DFT results

| formula | system | method | remark | result |
|---|---|---|---|---|
| amorphous InGaZnO4 cooled from the melt at 3 K/ps | O atom (bonded to 1 In, 1 Ga and 2 Zn; 3.80 Å from the defect) at an O vacancy (charge +2; the missing O was bonded to 2 In and 1 Ga; nearest metals Ga at 2.3 Å, In at 2.5 Å, Zn at 2.6 Å, In at 2.9 Å and Zn at 3.2 Å) | r2SCAN | not checked against measurements; a learned potential made the glass; includes a lasting rearrangement of the glass; without the cell's charged background, about 0.2 eV higher per unit of positive charge; with the core hole its sign may differ | initial-state chemical shift of the O 1s binding energy from its mean in the defect-free film 0.47 eV; O 1s BE shift (initial state only, same atom, defective minus pristine) 0.12 eV |
| amorphous InGaZnO_x (In/Ga/Zn molar ratio 2/3/1) | O atom (bonded to 1 In and 2 Ga; 3.38 Å from the defect) at interstitial H (charge +1; as a hydroxyl; nearest metals Ga at 2.4 Å, In at 2.5 Å, Ga at 2.5 Å, Ga at 2.8 Å and Ga at 3.0 Å) | r2SCAN | not checked against measurements; a learned potential made the glass; includes a lasting rearrangement of the glass; without the cell's charged background, about 0.2 eV higher per unit of positive charge; with the core hole its sign may differ | initial-state chemical shift of the O 1s binding energy from its mean in the defect-free film 0.12 eV; O 1s BE shift (initial state only, same atom, defective minus pristine) 0.06 eV |
| amorphous Ga-Zn oxide (Ga:Zn = 1:5) | O atom (bonded to 4 Zn; 3.49 Å from the defect) at an O vacancy (charge +2; the missing O was bonded to 4 Zn; nearest metals Zn at 2.1 Å, Zn at 2.6 Å, Zn at 2.7 Å, Zn at 2.8 Å and Zn at 3.4 Å) | r2SCAN | not checked against measurements; a learned potential made the glass; without the cell's charged background, about 0.2 eV higher per unit of positive charge; with the core hole its sign may differ | initial-state chemical shift of the O 1s binding energy from its mean in the defect-free film 0.42 eV; O 1s BE shift (initial state only, same atom, defective minus pristine) 0.47 eV |
| amorphous InGaZnO_x (In/Ga/Zn molar ratio 1/4/1) | O atom (bonded to 2 In, 1 Ga and 1 Zn; 3.22 Å from the defect) at an O vacancy (charge +2; the missing O was bonded to 1 In, 2 Ga and 1 Zn; nearest metals In at 2.4 Å, Ga at 2.5 Å, Zn at 2.7 Å, Ga at 2.8 Å and Zn at 3.2 Å) | r2SCAN | not checked against measurements; a learned potential made the glass; includes a lasting rearrangement of the glass; without the cell's charged background, about 0.2 eV higher per unit of positive charge; with the core hole its sign may differ | initial-state chemical shift of the O 1s binding energy from its mean in the defect-free film -0.11 eV; O 1s BE shift (initial state only, same atom, defective minus pristine) 0.18 eV |
| amorphous indium-gallium oxide (2:1 In:Ga) | O atom (bonded to 2 In and 2 Ga; 3.63 Å from the defect) at an O vacancy (charge +2; the missing O was bonded to 3 In; nearest metals In at 1.8 Å, In at 2.1 Å, In at 2.5 Å, In at 3.3 Å and Ga at 3.3 Å) | r2SCAN | not checked against measurements; a learned potential made the glass; includes a lasting rearrangement of the glass; without the cell's charged background, about 0.2 eV higher per unit of positive charge; with the core hole its sign may differ | initial-state chemical shift of the O 1s binding energy from its mean in the defect-free film 0.34 eV; O 1s BE shift (initial state only, same atom, defective minus pristine) -0.04 eV |
| amorphous gallium-zinc oxide (5:1 Ga:Zn) | O atom (bonded to 2 Ga; 3.95 Å from the defect) at an O vacancy (charge +2; the missing O was bonded to 3 Ga and 1 Zn; nearest metals Zn at 2.3 Å, Ga at 2.4 Å, Ga at 2.5 Å, Ga at 2.6 Å and Ga at 3.2 Å) | r2SCAN | not checked against measurements; a learned potential made the glass; includes a lasting rearrangement of the glass; without the cell's charged background, about 0.2 eV higher per unit of positive charge; with the core hole its sign may differ | initial-state chemical shift of the O 1s binding energy from its mean in the defect-free film -0.82 eV; O 1s BE shift (initial state only, same atom, defective minus pristine) 0.09 eV |
| amorphous indium-gallium oxide (1:5 In:Ga) | O atom (bonded to 2 Ga; 1.54 Å from the defect) at interstitial H (charge +1; as a hydroxyl; nearest metals Ga at 2.4 Å, Ga at 2.5 Å, In at 2.5 Å, Ga at 2.7 Å and Ga at 3.3 Å) | r2SCAN | not checked against measurements; a learned potential made the glass; without the cell's charged background, about 0.2 eV higher per unit of positive charge; with the core hole its sign may differ | initial-state chemical shift of the O 1s binding energy from its mean in the defect-free film -0.63 eV; O 1s BE shift (initial state only, same atom, defective minus pristine) 0.42 eV |
| amorphous Ga-Zn oxide (Ga:Zn = 2:1) | O atom (neighbours Ga at 1.80 Å (which has 4 O), Ga at 1.83 Å (4 O), Zn at 2.22 Å (5 O); 3.14 Å from the defect) at an O vacancy holding one H (charge +1; as H on metal; the missing O was bonded to 3 Ga; nearest metals Ga at 1.8 Å, Ga at 1.9 Å, Ga at 2.8 Å, Ga at 3.5 Å and Ga at 3.7 Å) | r2SCAN | not checked against measurements; a learned potential made the glass; includes a lasting rearrangement of the glass; without the cell's charged background, about 0.2 eV higher per unit of positive charge; with the core hole its sign may differ | initial-state chemical shift of the O 1s binding energy from its mean in the defect-free film -0.19 eV; O 1s BE shift (initial state only, same atom, defective minus pristine) -0.31 eV |
| amorphous indium-zinc oxide (1:1 In:Zn) | O atom (bonded to 2 In and 2 Zn; 2.50 Å from the defect) at an O vacancy holding two H (charge 0; as two H on metals; the missing O was bonded to 3 In and 1 Zn; nearest metals Zn at 1.9 Å, In at 2.1 Å, In at 2.2 Å, In at 2.8 Å and In at 3.0 Å) | r2SCAN | not checked against measurements; a learned potential made the glass; with the core hole its sign may differ | initial-state chemical shift of the O 1s binding energy from its mean in the defect-free film 0.27 eV; O 1s BE shift (initial state only, same atom, defective minus pristine) 0.07 eV |
| amorphous gallium-zinc oxide (1:1 Ga:Zn) | O atom (bonded to 2 Ga and 1 Zn; 2.97 Å from the defect) at interstitial H (charge -1; as a hydroxyl; nearest metals Zn at 2.5 Å, Ga at 2.5 Å, Zn at 2.5 Å, Ga at 2.6 Å and Ga at 3.0 Å) | r2SCAN | not checked against measurements; a learned potential made the glass; metals trap two of the electrons; includes a lasting rearrangement of the glass; without the cell's charged background, about 0.2 eV higher per unit of positive charge; with the core hole its sign may differ | initial-state chemical shift of the O 1s binding energy from its mean in the defect-free film 0.07 eV; O 1s BE shift (initial state only, same atom, defective minus pristine) 0.14 eV |
| amorphous In2O3 | O atom (bonded to 3 In; 2.79 Å from the defect) at an O vacancy holding two H (charge 0; as two H on metals; the missing O was bonded to 4 In; nearest metals In at 2.1 Å, In at 2.2 Å, In at 2.4 Å, In at 2.9 Å and In at 3.9 Å) | r2SCAN | not checked against measurements; a learned potential made the glass; with the core hole its sign may differ | initial-state chemical shift of the O 1s binding energy from its mean in the defect-free film -0.19 eV; O 1s BE shift (initial state only, same atom, defective minus pristine) 0.30 eV |
| amorphous indium-gallium oxide (1:2 In:Ga) | O atom (bonded to 2 Ga; 2.26 Å from the defect) at interstitial H (charge -1; as a hydroxyl; nearest metals Ga at 2.4 Å, Ga at 2.5 Å, Ga at 2.8 Å, In at 2.9 Å and In at 3.2 Å) | r2SCAN | not checked against measurements; a learned potential made the glass; metals trap two of the electrons, and in HSE06 such forms are almost never as stable as charge +1; includes a lasting rearrangement of the glass; without the cell's charged background, about 0.2 eV higher per unit of positive charge; with the core hole its sign may differ | initial-state chemical shift of the O 1s binding energy from its mean in the defect-free film -0.85 eV; O 1s BE shift (initial state only, same atom, defective minus pristine) 0.12 eV |
| amorphous InGaZnO_x (In/Ga/Zn molar ratio 1/1/2) | O atom (bonded to 1 In, 1 Ga and 2 Zn; 3.47 Å from the defect) at an O vacancy (charge +2; the missing O was bonded to 1 Ga and 2 Zn; nearest metals Zn at 2.4 Å, Zn at 2.5 Å, Ga at 3.0 Å, Zn at 3.1 Å and Ga at 3.3 Å) | r2SCAN | not checked against measurements; a learned potential made the glass; without the cell's charged background, about 0.2 eV higher per unit of positive charge; with the core hole its sign may differ | initial-state chemical shift of the O 1s binding energy from its mean in the defect-free film -0.10 eV; O 1s BE shift (initial state only, same atom, defective minus pristine) 0.00 eV |
| amorphous In-Ga-Zn oxide (In:Ga:Zn = 1:2:1) | O atom (bonded to 4 In; 3.43 Å from the defect) at interstitial H (charge +1; as a hydroxyl; nearest metals Zn at 2.4 Å, Ga at 2.4 Å, In at 2.6 Å, In at 2.6 Å and In at 2.7 Å) | r2SCAN | not checked against measurements; a learned potential made the glass; without the cell's charged background, about 0.2 eV higher per unit of positive charge; with the core hole its sign may differ | initial-state chemical shift of the O 1s binding energy from its mean in the defect-free film 0.23 eV; O 1s BE shift (initial state only, same atom, defective minus pristine) 0.22 eV |
| amorphous In-Ga-Zn oxide (In:Ga:Zn = 1:1:4) | O atom (bonded to 1 In and 3 Zn; 2.84 Å from the defect) at an O vacancy holding one H (charge +1; as H on metal; the missing O was bonded to 1 Ga and 2 Zn; nearest metals Ga at 1.8 Å, Zn at 2.1 Å, Zn at 2.8 Å, Zn at 3.2 Å and Zn at 3.3 Å) | r2SCAN | not checked against measurements; a learned potential made the glass; without the cell's charged background, about 0.2 eV higher per unit of positive charge; with the core hole its sign may differ | initial-state chemical shift of the O 1s binding energy from its mean in the defect-free film 0.50 eV; O 1s BE shift (initial state only, same atom, defective minus pristine) 0.22 eV |
| amorphous indium-zinc oxide (2:1 In:Zn) | O atom (bonded to 3 In and 1 Zn; 3.66 Å from the defect) at an O vacancy holding one H (charge +1; as H on metal; the missing O was bonded to 3 In and 1 Zn; nearest metals In at 2.0 Å, Zn at 2.2 Å, In at 2.2 Å, In at 2.7 Å and Zn at 3.3 Å) | r2SCAN | not checked against measurements; a learned potential made the glass; without the cell's charged background, about 0.2 eV higher per unit of positive charge; with the core hole its sign may differ | initial-state chemical shift of the O 1s binding energy from its mean in the defect-free film 0.37 eV; O 1s BE shift (initial state only, same atom, defective minus pristine) -0.12 eV |
| amorphous InGaZnO_x (In/Ga/Zn molar ratio 2/1/3) | O atom (bonded to 1 In, 1 Ga and 2 Zn; 3.03 Å from the defect) at an O vacancy with one H 3.7 Å away (charge +1; as H on metal; the missing O was bonded to 3 In and 2 Zn; the metals nearest to the vacant site are Zn at 2.2 Å, In at 2.2 Å, In at 2.3 Å, In at 2.5 Å and Zn at 2.5 Å) | r2SCAN | not checked against measurements; a learned potential made the glass; without the cell's charged background, about 0.2 eV higher per unit of positive charge; with the core hole its sign may differ | initial-state chemical shift of the O 1s binding energy from its mean in the defect-free film -0.76 eV; O 1s BE shift (initial state only, same atom, defective minus pristine) -0.07 eV |
| amorphous InGaZnO_x (In/Ga/Zn molar ratio 3/2/1) | O atom (bonded to 2 Ga and 2 Zn; 3.91 Å from the defect) at an O vacancy with one H 2.3 Å away (charge -1; as H on metal; the missing O was bonded to 2 In and 2 Ga; the metals nearest to the vacant site are In at 1.8 Å, Ga at 2.2 Å, In at 2.4 Å, Ga at 2.4 Å and In at 2.8 Å) | r2SCAN | not checked against measurements; a learned potential made the glass; metals trap two of the electrons, and in HSE06 such forms are almost never as stable as charge +1; without the cell's charged background, about 0.2 eV higher per unit of positive charge; with the core hole its sign may differ | initial-state chemical shift of the O 1s binding energy from its mean in the defect-free film 0.51 eV; O 1s BE shift (initial state only, same atom, defective minus pristine) 0.11 eV |
| amorphous gallium-zinc oxide (1:2 Ga:Zn) | O atom (bonded to 2 Ga and 1 Zn; to 2 Ga and 2 Zn without the defect; 3.10 Å from the defect) at interstitial H (charge -1; as a hydroxyl; nearest metals Ga at 2.5 Å, Zn at 2.6 Å, Zn at 2.7 Å, Zn at 2.8 Å and Ga at 2.8 Å) | r2SCAN | not checked against measurements; a learned potential made the glass; metals trap two of the electrons, and in HSE06 such forms are almost never as stable as charge +1; without the cell's charged background, about 0.2 eV higher per unit of positive charge; with the core hole its sign may differ | initial-state chemical shift of the O 1s binding energy from its mean in the defect-free film 0.41 eV; O 1s BE shift (initial state only, same atom, defective minus pristine) -0.01 eV |
| amorphous In-Ga-Zn oxide (In:Ga:Zn = 1:3:6) | O atom (bonded to 1 In, 1 Ga and 2 Zn; 3.04 Å from the defect) at an O vacancy holding two H (charge 0; as two H on metals; the missing O was bonded to 1 Ga and 3 Zn; nearest metals Ga at 1.6 Å, Zn at 2.1 Å, Zn at 2.2 Å, Zn at 2.7 Å and Zn at 3.4 Å) | r2SCAN | not checked against measurements; a learned potential made the glass; with the core hole its sign may differ | initial-state chemical shift of the O 1s binding energy from its mean in the defect-free film -0.32 eV; O 1s BE shift (initial state only, same atom, defective minus pristine) -0.22 eV |
| amorphous indium-zinc oxide (5:1 In:Zn) | O atom (bonded to 2 In and 2 Zn; 2.98 Å from the defect) at interstitial H (charge -1; as H on metal; nearest metals In at 1.8 Å, In at 2.3 Å, In at 2.5 Å, In at 3.1 Å and In at 3.1 Å) | r2SCAN | not checked against measurements; a learned potential made the glass; usually not the lowest form at this charge; includes a lasting rearrangement of the glass; without the cell's charged background, about 0.2 eV higher per unit of positive charge; with the core hole its sign may differ | initial-state chemical shift of the O 1s binding energy from its mean in the defect-free film -0.45 eV; O 1s BE shift (initial state only, same atom, defective minus pristine) -0.19 eV |
| amorphous InGaZnO_x (In/Ga/Zn molar ratio 10/1/1) | O atom (neighbours Ga at 1.92 Å (which has 3 O), In at 2.10 Å (6 O), In at 2.12 Å (6 O); 3.14 Å from the defect) at an O vacancy with one H 3.3 Å away (charge -1; as H on metal; the missing O was bonded to 2 Ga and 1 Zn; the metals nearest to the vacant site are Ga at 1.6 Å, In at 2.0 Å, Ga at 2.2 Å, Zn at 3.3 Å and In at 3.7 Å) | r2SCAN | not checked against measurements; a learned potential made the glass; it may ionize in a larger cell; metals trap two of the electrons, and in HSE06 such forms are almost never as stable as charge +1; includes a lasting rearrangement of the glass; without the cell's charged background, about 0.2 eV higher per unit of positive charge; with the core hole its sign may differ | initial-state chemical shift of the O 1s binding energy from its mean in the defect-free film -0.22 eV; O 1s BE shift (initial state only, same atom, defective minus pristine) -0.60 eV |
| amorphous InGaZnO_x (In/Ga/Zn molar ratio 2/1/2) | O atom (neighbours Zn at 1.96 Å (which has 4 O), Zn at 2.09 Å (4 O), In at 2.18 Å (5 O), In at 2.20 Å (5 O)), pristine structure from quench run 5 | r2SCAN | not checked against measurements; a learned potential made the glass | initial-state chemical shift of the O 1s binding energy from its mean in the defect-free film -0.10 eV |
| amorphous indium-zinc oxide (1:5 In:Zn) | O atom (bonded to 4 Zn; 2.54 Å from the defect) at an O vacancy (charge +2; the missing O was bonded to 2 In and 2 Zn; nearest metals Zn at 2.0 Å, In at 2.4 Å, Zn at 2.6 Å, In at 2.9 Å and Zn at 3.3 Å) | r2SCAN | not checked against measurements; a learned potential made the glass; without the cell's charged background, about 0.2 eV higher per unit of positive charge; with the core hole its sign may differ | initial-state chemical shift of the O 1s binding energy from its mean in the defect-free film 0.24 eV; O 1s BE shift (initial state only, same atom, defective minus pristine) 0.57 eV |
| amorphous InGaZnO_x (In/Ga/Zn molar ratio 2/1/1) | O atom (bonded to 2 In and 1 Ga; 2.74 Å from the defect) at an O vacancy with one H 3.1 Å away (charge -1; as H on metal; the missing O was bonded to 1 Ga and 2 Zn; the metals nearest to the vacant site are Zn at 1.6 Å, Ga at 1.6 Å, Zn at 2.2 Å, Zn at 2.6 Å and In at 3.3 Å) | r2SCAN | not checked against measurements; a learned potential made the glass; the structure isn't a minimum in HSE06; it may ionize in a larger cell; metals trap two of the electrons, and in HSE06 such forms are almost never as stable as charge +1; without the cell's charged background, about 0.2 eV higher per unit of positive charge; with the core hole its sign may differ | initial-state chemical shift of the O 1s binding energy from its mean in the defect-free film -0.19 eV; O 1s BE shift (initial state only, same atom, defective minus pristine) -0.04 eV |
| amorphous In-Ga-Zn oxide (In:Ga:Zn = 3:1:1) | O atom (bonded to 3 In; 2.77 Å from the defect) at an O vacancy holding one H (charge +1; as H on metal; the missing O was bonded to 1 In and 2 Ga; nearest metals Ga at 1.9 Å, Ga at 2.2 Å, In at 2.8 Å, In at 3.4 Å and In at 3.5 Å) | r2SCAN | not checked against measurements; a learned potential made the glass; without the cell's charged background, about 0.2 eV higher per unit of positive charge; with the core hole its sign may differ | initial-state chemical shift of the O 1s binding energy from its mean in the defect-free film -0.71 eV; O 1s BE shift (initial state only, same atom, defective minus pristine) 0.21 eV |
| amorphous indium-zinc oxide (1:2 In:Zn) | O atom (bonded to 2 In and 2 Zn; 1.56 Å from the defect) at an O vacancy (charge +2; the missing O was bonded to 2 In and 2 Zn; nearest metals Zn at 2.1 Å, Zn at 2.3 Å, In at 2.4 Å, In at 2.4 Å and Zn at 2.8 Å) | r2SCAN | not checked against measurements; a learned potential made the glass; includes a lasting rearrangement of the glass; without the cell's charged background, about 0.2 eV higher per unit of positive charge; with the core hole its sign may differ | initial-state chemical shift of the O 1s binding energy from its mean in the defect-free film 0.11 eV; O 1s BE shift (initial state only, same atom, defective minus pristine) 0.25 eV |
| amorphous Ga2O3 | O atom (bonded to 3 Ga; 2.85 Å from the defect) at interstitial H (charge -1; as a hydroxyl; nearest metals Ga at 2.4 Å, Ga at 2.6 Å, Ga at 2.8 Å, Ga at 2.8 Å and Ga at 2.9 Å) | r2SCAN | not checked against measurements; a learned potential made the glass; metals trap two of the electrons; without the cell's charged background, about 0.2 eV higher per unit of positive charge; with the core hole its sign may differ | initial-state chemical shift of the O 1s binding energy from its mean in the defect-free film 0.04 eV; O 1s BE shift (initial state only, same atom, defective minus pristine) -0.05 eV |
| amorphous InGaZnO_x (In/Ga/Zn molar ratio 4/1/1) | O atom (bonded to 1 In, 1 Ga and 1 Zn; 3.91 Å from the defect) at interstitial H (charge +1; as a hydroxyl; nearest metals Zn at 2.5 Å, In at 2.6 Å, In at 2.6 Å, In at 3.3 Å and Zn at 3.4 Å) | r2SCAN | not checked against measurements; a learned potential made the glass; without the cell's charged background, about 0.2 eV higher per unit of positive charge; with the core hole its sign may differ | initial-state chemical shift of the O 1s binding energy from its mean in the defect-free film 0.06 eV; O 1s BE shift (initial state only, same atom, defective minus pristine) 0.14 eV |
| amorphous indium-zinc oxide (1:3 In:Zn) | O atom (bonded to 1 In and 3 Zn; 3.12 Å from the defect) at interstitial H (charge -1; as H on metal; nearest metals Zn at 1.6 Å, In at 1.9 Å, Zn at 2.4 Å, Zn at 3.1 Å and Zn at 3.4 Å) | r2SCAN | not checked against measurements; a learned potential made the glass; usually not the lowest form at this charge; without the cell's charged background, about 0.2 eV higher per unit of positive charge; with the core hole its sign may differ | initial-state chemical shift of the O 1s binding energy from its mean in the defect-free film -0.20 eV; O 1s BE shift (initial state only, same atom, defective minus pristine) 0.02 eV |
| amorphous In-Ga oxide (In:Ga = 1:1) | O atom (bonded to 2 In and 1 Ga; 3.65 Å from the defect) at an O vacancy holding two H (charge +2; as one H on metal and a hydroxyl; the missing O was bonded to 2 In and 1 Ga; nearest metals Ga at 1.8 Å, In at 2.3 Å, In at 2.9 Å, In at 3.7 Å and Ga at 3.7 Å) | r2SCAN | not checked against measurements; a learned potential made the glass; without the cell's charged background, about 0.2 eV higher per unit of positive charge; with the core hole its sign may differ | initial-state chemical shift of the O 1s binding energy from its mean in the defect-free film -0.15 eV; O 1s BE shift (initial state only, same atom, defective minus pristine) 0.02 eV |